NbAu<sub>2</sub> (P6/mmm, no. 191) | r2SCAN | unscreened Drude ħω_p 4.66 eV | lowest principal unscreened plasma frequency 3.02 eV | lowest bulk plasmon energy 11.64 eV | −ε<sub>1</sub>/ε<sub>2</sub> at 633 nm 0.20 | solar energy absorption of an opaque layer 39 % | light transmittance τ<sub>v</sub> of a 10 nm layer 14 %
TaNbCrFe (F-43m, no. 216) | r2SCAN | unscreened Drude ħω_p 3.58 eV | lowest bulk plasmon energy 11.32 eV | solar energy absorption of an opaque layer 38 % | light transmittance τ<sub>v</sub> of a 10 nm layer 11 % | mean imaginary part of the interband dielectric function from 800 to 2500 nm 49